Task: estimate the r2SCAN shifted to the HSE06 gap result for Pb4Hf2Sb2O13 (Imm2).
Answer: refractive index at long wavelengths 2.19, electronic permittivity 4.81, refractive index at 589 nm 2.27, birefringence at long wavelengths 0.002, birefringence at 589 nm 0.004 and onset of direct absorption at 1 per μm 3.53 eV

Task: estimate the r2SCAN+rVV10 shifted to the HSE06 gap result for tetragonal SnBaTe2 (P4/mmm).
Answer: refractive index at long wavelengths 3.96, electronic permittivity 15.7, refractive index at 589 nm 3.95, birefringence at long wavelengths 0.152, birefringence at 589 nm 0.529 and onset of direct absorption at 1 per μm 1.10 eV

Task: estimate the r2SCAN+U shifted to the HSE06 gap result for orthorhombic perovskite FeNaF3.
Answer: refractive index at long wavelengths 1.47, electronic permittivity 2.17, refractive index at 589 nm 1.48, birefringence at long wavelengths 0.003, birefringence at 589 nm 0.003 and Abbe number 63

Task: estimate the r2SCAN+rVV10 shifted to the HSE06 gap result for rhombohedral AgNa4Br5 (R-3m).
Answer: refractive index at long wavelengths 1.78, electronic permittivity 3.15, refractive index at 589 nm 1.81, birefringence at long wavelengths 0.008, birefringence at 589 nm 0.010 and Abbe number 33

Task: estimate the r2SCAN+U shifted to the HSE06 gap result for alluaudite-like NaCo3H2As3O12.
Answer: refractive index at long wavelengths 1.80, electronic permittivity 3.23, refractive index at 589 nm 1.83, birefringence at long wavelengths 0.050, birefringence at 589 nm 0.052 and Abbe number 40

Q: What does r2SCAN+U shifted to the HSE06 gap give for MgVO3 (Pnma)?
A: The refractive index at long wavelengths is 2.45, the electronic permittivity is 5.99, the refractive index at 589 nm is 2.89, the birefringence at long wavelengths is 0.304, the birefringence at 589 nm is 0.670 and the onset of direct absorption at 1 per μm is 2.06 eV.

Task: estimate the r2SCAN shifted to the HSE06 gap with spin–orbit coupling result for trigonal MgBiNaCl6 (P-31c).
Answer: refractive index at long wavelengths 1.92, electronic permittivity 3.67, refractive index at 589 nm 1.99, birefringence at long wavelengths 0.064, birefringence at 589 nm 0.073 and Abbe number 16

Task: estimate the r2SCAN shifted to the HSE06 gap result for rhombohedral Na3GaS3O12 (R-3).
Answer: refractive index at long wavelengths 1.57, electronic permittivity 2.47, refractive index at 589 nm 1.58, birefringence at long wavelengths 0.015, birefringence at 589 nm 0.016 and Abbe number 80

Task: estimate the r2SCAN shifted to the HSE06 gap result for hexagonal Ba(NO2)2·H2O (P6_5).
Answer: refractive index at long wavelengths 1.62, electronic permittivity 2.64, refractive index at 589 nm 1.65, birefringence at long wavelengths 0.127, birefringence at 589 nm 0.140 and Abbe number 40

Q: What does r2SCAN shifted to the HSE06 gap give for monoclinic NaAsS2 (P2_1/c)?
A: The refractive index at long wavelengths is 2.40, the electronic permittivity is 5.77, the refractive index at 589 nm is 2.71, the birefringence at long wavelengths is 0.248, the birefringence at 589 nm is 0.351 and the onset of direct absorption at 1 per μm is 2.23 eV.

Q: What does r2SCAN+rVV10 shifted to the HSE06 gap give for monoclinic TiPtS4 (C2/m)?
A: The refractive index at long wavelengths is 3.59, the electronic permittivity is 12.9, the refractive index at 589 nm is 3.21, the birefringence at long wavelengths is 0.854, the birefringence at 589 nm is 1.928 and the onset of direct absorption at 1 per μm is 1.28 eV.

Task: estimate the r2SCAN+rVV10 shifted to the HSE06 gap result for orthorhombic Cs2P3 (Fmmm).
Answer: refractive index at long wavelengths 2.43, electronic permittivity 5.93, refractive index at 589 nm 3.38, birefringence at long wavelengths 0.553, birefringence at 589 nm 1.874 and onset of direct absorption at 1 per μm 1.83 eV